DFT results

With r2SCAN, we obtain for a Zn atom (neighbours O at 1.86, 1.94 and 1.98 Å; nearest metal Zn at 2.62 Å; 2.21 Å from the defect) at an O vacancy with one H 2.7 Å away (charge 0; as H on metal; the missing O was bonded to 1 In and 2 Zn; the metals nearest to the vacant site are In at 1.7 Å, Zn at 2.2 Å, Zn at 2.5 Å, Zn at 2.6 Å and Zn at 3.1 Å) in amorphous In-Zn oxide (In:Zn = 1:5) (remark: a learned potential made the glass; this form is never the stable one in HSE06) a local s spin magnetization inside the PAW sphere of 0.002 electrons, a p component of the local spin magnetization in the PAW sphere of 0.020 electrons and a n_d↑ − n_d↓ in the atom's PAW sphere of 0.018 electrons.